DFT results

Formula & Symmetry & Case & Method & Remark & Result \\
\hline
fluorine incorporated in place of oxygen in an amorphous oxide of In, Ga and Zn in the atomic ratio 2:3:1 & - & mean over sites, Fermi level at the conduction band minimum, against ½F2 and ½O2 & HSE & a learned potential made the glass; not checked against measurements & E_form, charge state +1 -0.72 eV \\
C on Te's site beside a vacancy of Te in the same plane in free-standing monolayer 2H-MoTe2 & - & - & HSE & a lower bound, as the guest's own compounds aren't counted; not checked against measurements & charge-neutral formation energy, Mo-rich limit, C from graphite 4.29 eV; charge-neutral formation energy, Te-rich limit, C from graphite 5.29 eV \\
IrO2 (iridium dioxide) & No. 136 & Be solute, rich limits set by the pure elements or spontaneous vacancies, ignoring other compounds & r²SCAN & not checked against measurements & equilibrium interstitial diffusion activation energy Q in the Ir-rich limit, measured from its lowest-energy site 1.12 eV; equilibrium interstitial diffusion activation energy Q in the O-rich limit, measured from its lowest-energy site 3.97 eV \\
reaction Al(CH3CH(CH2)CH3)(dmap)* → Al(dmap)* + CH3CH(CH2)CH3* on Al-terminated Ni2Al3(10-11) & - & dmap: 1-dimethylamino-2-propoxide & r²SCAN+rVV10//rev-vdW-DF2 & this method puts whole depositions too far uphill & ΔE of reaction with adsorbates at infinite separation -0.01 eV \\
the reaction CH2CCH* → CH2* + CHC* on Al-terminated NiAl(100) & - & - & RPBE//rev-vdW-DF2 & not checked against measurements & ΔE of reaction with adsorbates at infinite separation 0.33 eV \\
monoclinic hafnia & No. 14 & Sn–W defect pair (Sn_{Hf}–W_{Hf}), charge -1, spin 1/2, about C1 symmetry, nucleus: O with 1 W at 2.12 Å, 2 Hf at 2.14 to 2.21 Å and 1 Sn at 2.38 Å, 2.12 Å from the atom with the most spin & PBEsol on HSE06 geometries & this charge is never the stable one; may be spin-contaminated & ¹⁷O A_iso 29.5 MHz; electron–nuclear dipolar coupling constant T for ¹⁷O (A∥ = A_iso + 2T) 5.84 MHz; quadrupolar coupling constant χ of oxygen-17 -1.53 MHz; ∫(ρ↑ − ρ↓) dV over the atom's Voronoi cell -0.005 electrons \\
unmodified gold (111) & - & ordered monolayer of the phosphonic acid C6H6F9O3P (R-PO(OH)2 → RPO3H* + ½ H2, R = 1H,1H,2H,2H-perfluorohexyl) & rev-vdW-DF2 & this kind of calculation missed its lab check; without the herringbone reconstruction & most favourable monolayer density in terms of energy per molecule (of 2.29, 2.75 and 3.43) 2.29 molecules/nm² \\
NH2NH on the Ru(0001) surface at a cod precoverage of 1.3 molecules nm⁻² & - & 1.59 nm² cell, cod: 1,5-cyclooctadiene & rev-vdW-DF2 & - & net Bader charge of the adsorbate -0.32 e; adsorption-induced work function change -0.37 eV; largest harmonic frequency of the adsorbed species 3345 cm⁻¹ \\
monoclinic zirconium dioxide & No. 14 & Hf–Ti defect pair (Hf_{Zr}–Ti_{Zr}), charge 0, atom: O with 2 Zr at 2.13 Å, 1 Hf at 2.20 Å and 1 Ti at 2.34 Å, 2.2 Å from the defect & r²SCAN ΔSCF & such values missed their lab check & O 1s core-level shift relative to the same site in the perfect crystal -0.22 eV; O 1s binding energy minus its site-averaged value in the defect-free lattice 0.01 eV; initial-state term of ΔEB(O 1s) (defective minus perfect crystal, same site) -0.15 eV; ΔEB(O 1s) due to final-state effects (vs. the same site in the pristine host) -0.07 eV \\
gas-phase reaction TaI5 + H2O2 → Ta(OOH)I4 + HI & - & - & transition-state theory with Eckart tunneling on PW6B95-D3(BJ)//ωB97X-D3(BJ) & the same calculation in ωB97M-V missed its lab check on rates & log₁₀ of the rate coefficient in cm³ molecule⁻¹ s⁻¹ at 100 °C in the high-pressure limit -17.9; log₁₀ of the rate coefficient in cm³ molecule⁻¹ s⁻¹ at 200 °C in the high-pressure limit -17.3; log₁₀ of the rate coefficient in cm³ molecule⁻¹ s⁻¹ at 300 °C in the high-pressure limit -16.8; log₁₀ of the rate coefficient in cm³ molecule⁻¹ s⁻¹ at 400 °C in the high-pressure limit -16.4 \\
(101) surface of α-cristobalite SiO2 with a single-silanol density of 4.9 nm⁻² & - & C atom (in C12H29HfN3; bonded to 2 H, N and C; one of 5 alike) of the adsorbed product of the step O-Hf(NEt2)3* + H → O-Hf(NEt2)2(NEtCHMe)* + H2 (earlier: Hf(NEt2)4 binds at O-H and loses NEt2 as HNEt2), coverage 0.61 per nm² & r²SCAN ΔSCF on r²SCAN+rVV10 geometries & not checked against measurements; the product may have lower forms & core-level C 1s binding-energy shift (relative to C bonded to 2 H, N and C in gaseous Hf(NEt2)4, a mean over 8 such atoms) 0.05 eV; initial-state part of the C 1s shift (relative to C bonded to 2 H, N and C in gaseous Hf(NEt2)4, a mean over 8 such atoms) 0.49 eV; final-state (screening) part of the C 1s shift (relative to C bonded to 2 H, N and C in gaseous Hf(NEt2)4, a mean over 8 such atoms) -0.44 eV \\
GaP (gallium(III) phosphide) & - & Mg–Zn defect pair (Mg_{Ga}–Zn_{Ga}), charge -1, spin 1/2, about Cs symmetry & DD-PBE0 on HSE06 geometries & probably depends on the cell's size & summed spin population Σρ(Ga) 0.07 electrons; summed spin population Σρ(Mg) 0.03 electrons; summed spin population Σρ(P) 0.87 electrons; summed spin population Σρ(Zn) 0.03 electrons \\
gas-phase dissociation SbMe2(NiPr2)⁺ → SbMe2 + NiPr2⁺ (rearranged) & - & - & ωB97M-V//ωB97X-D3(BJ) & not checked against measurements; the ion is at best metastable & energy of dissociation at 0 K -0.22 eV \\
θ-TaN(0001), with a full layer of NH in the places of the next N & - & band of the bend of NH bonded to three Ta (the 3rd highest in wavenumber of 3 such; 11 modes per cell), 0.9 nm² cell & rev-vdW-DF2 & such values missed their lab check in r2SCAN+rVV10; an idealized termination & mean harmonic wavenumber weighted by IR intensity 618 cm⁻¹ \\
atomic H adsorbed on Al/Sc-terminated Al3Sc(111) precovered with 2.5 Me-amd per nm² & - & 2.03 nm² cell, Me-amd: N,N'-dimethylacetamidinate & r²SCAN+rVV10//rev-vdW-DF2 & the same calculation in rev-vdW-DF2 missed its lab check on clean surfaces; the clean surface's cell may differ in width & coverage-induced change in adsorption energy from the clean surface (positive if weaker) 0.07 eV \\
amorphous-phase As2Se3 & - & one NH3 molecule, at one cell's bottleneck, centred 2.03 Å from the nearest atom of the undisturbed glass, closest contact H to Se 2.57 Å & transition-state theory on r²SCAN+rVV10 & not checked against measurements; a learned potential made the glass; a lower path may be missing; uncertain by an order of magnitude or more; a real film may be far more permeable & decadic logarithm of the gas permeability coefficient in mol·m⁻¹·s⁻¹·Pa⁻¹ for that cell at infinite dilution and 200 °C -20.0; decadic logarithm of the gas permeability coefficient in mol·m⁻¹·s⁻¹·Pa⁻¹ for that cell at infinite dilution and 400 °C -18.4 \\